Task: estimate the r2SCAN result for Cu3MnS4 in Pmn21, no. 31.
Answer: local magnetic moment on Mn 3.04 μ_B

Task: estimate the r2SCAN result for Co7Si in Fm-3m, no. 225.
Answer: local magnetic moment on Si -0.05 μ_B

Q: What does r2SCAN give for Sr2TiRuO6 in P4/mmm, no. 123?
A: The local magnetic moment on Ru is 1.10 μ_B.

Q: What does r2SCAN give for Rh2ZrIn in Fm-3m, no. 225?
A: The local magnetic moment on Rh is 0.20 μ_B.

Q: What does r2SCAN+rVV10 give for Pu2NI3 in C2/m, no. 12?
A: The local magnetic moment on N is -0.21 μ_B.

Task: estimate the r2SCAN result for Co3Ni in C2/m, no. 12.
Answer: local magnetic moment on Ni 0.76 μ_B

Task: estimate the r2SCAN result for EuPu2H8 in Immm, no. 71.
Answer: local magnetic moment on Eu 6.51 μ_B and local magnetic moment on Pu 4.31 μ_B

Q: What does r2SCAN+U give for FePaMoO6 in P-31c, no. 163?
A: The local magnetic moment on Fe is 4.02 μ_B, the local magnetic moment on Pa is -0.03 μ_B, the local magnetic moment on Mo is -1.00 μ_B and the local magnetic moment on O is 0.07 μ_B.

Task: estimate the r2SCAN result for Sc2CrAgC in P4/mmm, no. 123.
Answer: local magnetic moment on Sc -0.04 μ_B, local magnetic moment on Cr 2.21 μ_B and local magnetic moment on C -0.17 μ_B

Q: What does r2SCAN give for CoPd6Cu5 in Immm, no. 71?
A: The local magnetic moment on Co is 2.35 μ_B.

Q: What does r2SCAN give for K2TcF6 (potassium hexafluorotechnetate(IV)) in P42/mnm, no. 136?
A: The local magnetic moment on Tc is 1.74 μ_B.

Q: What does r2SCAN+rVV10 give for K4Ce3HfS8 in R-3m, no. 166?
A: The local magnetic moment on Hf is 0.04 μ_B.

Q: What does r2SCAN give for NiCo5Te8 in F-43m, no. 216?
A: The local magnetic moment on Ni is -0.15 μ_B.

Q: What does r2SCAN+U give for UW3O11 in Pmma, no. 51?
A: The local magnetic moment on U is 0.82 μ_B.

Task: estimate the r2SCAN+rVV10 result for KPu2Cl6 in P-31m, no. 162.
Answer: local magnetic moment on Pu 5.10 μ_B

Task: estimate the r2SCAN+rVV10 result for C7H7CeN2O8 in P-1.
Answer: local magnetic moment on Ce 0.89 μ_B

Task: estimate the r2SCAN+rVV10 result for LaRhBi2 in I4/mmm, no. 139.
Answer: local magnetic moment on Rh 0.47 μ_B

Q: What does r2SCAN give for BaMg2PdZn in P4/mmm, no. 123?
A: The local magnetic moment on Ba is 0.09 μ_B and the local magnetic moment on Pd is 0.04 μ_B.

Q: What does r2SCAN+rVV10 give for LaScAs in P4/nmm, no. 129?
A: The local magnetic moment on La is 0.23 μ_B and the local magnetic moment on Sc is 0.22 μ_B.

Q: What does r2SCAN give for gamma′-TiCo3?
A: The local magnetic moment on Ti is -0.64 μ_B and the local magnetic moment on Co is 1.33 μ_B.

Q: What does r2SCAN give for YScZr2Sb2 in I4mm, no. 107?
A: The local magnetic moment on Y is 0.07 μ_B, the local magnetic moment on Sc is 0.14 μ_B and the local magnetic moment on Zr is 0.07 μ_B.

Q: What does r2SCAN give for Mg14CoNi in Amm2, no. 38?
A: The local magnetic moment on Co is 1.77 μ_B and the local magnetic moment on Ni is 0.10 μ_B.

Q: What does r2SCAN give for WNi4Rh in C2/m, no. 12?
A: The local magnetic moment on Rh is 0.40 μ_B.

Task: estimate the r2SCAN result for CuTiF6 (copper(II) hexafluorotitanate) in I4/mmm, no. 139.
Answer: local magnetic moment on Cu 0.81 μ_B

Task: estimate the r2SCAN result for CoIn4 in Im-3m, no. 229.
Answer: local magnetic moment on Co 1.29 μ_B

Task: estimate the r2SCAN result for Ni3PtCu3 in P63/m, no. 176.
Answer: local magnetic moment on Ni 0.68 μ_B and local magnetic moment on Pt 0.30 μ_B

Task: estimate the r2SCAN+U result for KIn2PuBr6 in R3, no. 146.
Answer: local magnetic moment on Pu 4.81 μ_B

Q: What does r2SCAN+U give for Tl2UBr4F2 in C2/m, no. 12?
A: The local magnetic moment on U is 1.58 μ_B and the local magnetic moment on F is -0.04 μ_B.

Task: estimate the r2SCAN+U+rVV10 result for Cs2NiMnBr6 in R-3m, no. 166.
Answer: local magnetic moment on Mn 4.51 μ_B

Q: What does r2SCAN give for BaMnCuAs2 in I-4m2, no. 119?
A: The local magnetic moment on Ba is 0.04 μ_B, the local magnetic moment on Mn is 3.83 μ_B and the local magnetic moment on As is -0.09 μ_B.

Task: estimate the r2SCAN+rVV10 result for CsPuTe2 in R-3m.
Answer: local magnetic moment on Pu 4.97 μ_B and local magnetic moment on Te -0.08 μ_B

Q: What does r2SCAN give for RhPd5 in P4/mmm, no. 123?
A: The local magnetic moment on Rh is 1.32 μ_B.